## wurtzite aluminum nitride in P6$_{3}$mc, +0.75% (0001) biaxial strain
DFT-PBE results
theoretical smallest valence-to-conduction band gap at the same k-point: 3.910 eV
experimental value: unstrained AlN (adamantine, P63mc): band gap 6.2 eV (300 K)

## ZnCdS$_{2}$ in P$\bar{4}$m2, +2.25% (001) biaxial strain
DFT-PBEsol results
volume per atom: 22 Å³/atom

## Al$_{4}$NiCoRu$_{2}$ in R$\bar{3}$m
PET-OMat-S (machine-learned potential) results
lowest Γ-point phonon frequency excluding acoustic modes (imaginary reported as negative): 139.7 cm^-1

## GaAlSc$_{2}$O$_{6}$ in Cm
SevenNet-0 (machine-learned potential) results
volume per atom: 12 Å³/atom

## PtCo$_{2}$Nb in P4/mmm
DFT-PBEsol results
longitudinal sound speed in the polycrystalline material: 5.945 km s⁻¹
aggregate shear-wave velocity V$_{S}$: 3.355 km s⁻¹
θ$_{D}$ from the mean sound velocity: 474.4 K

## MoWS4, sheet, +4.5% uniaxial strain in its plane, at right angles to a shortest lattice vector, other dimensions held
PET-OMAD-S+D3(BJ) (machine-learned potential) results
energy difference ΔE with respect to the unstrained lattice: 22.72 meV/atom
σ$_{2D}$ (uniaxial, tensile positive): 5.640 N/m

## Zr$_{2}$LaNaO$_{6}$ in Imm2, uniaxial strain ε = -1% along [010]
DFT-PBEsol results
energy difference ΔE with respect to the unstrained lattice: 1.115 meV/atom
σ (uniaxial, tension positive): -2.460 GPa

## Nb$_{2}$SiN in P4/mmm
DFT-PBE results
θ$_{D}$ from the mean sound velocity: 515.4 K

## PbAs$_{2}$O$_{2}$Te$_{2}$ in R$\bar{3}$m
rVV10 results
ρ: 6.924 g/cc
average nearest-neighbor distance: 2.623 Å
unit-cell edge length a: 3.810 Å
c: 36.87 Å
average nearest-neighbor distance at the 6-coordinate O site: 2.593 Å

## Pt$_{6}$FeMn in P4/mmm, -0.8% (100) biaxial strain
DFT-PBEsol results
net magnetization: 1.1 μB/atom

## TiHfN$_{2}$ in P4/mmm
DFT (LDA) results
volume per atom: 10 Å³/atom

## WSi$_{3}$O$_{8}$ in C2, uniaxial strain ε = +1% along [001]
DFT-PBEsol results
unit-cell edge length a: 7.897 Å
cell length b: 6.225 Å
c: 8.063 Å
ρ: 3.320 g/cc
average nearest-neighbor distance: 1.644 Å
shortest W nearest-neighbour distance: 1.868 Å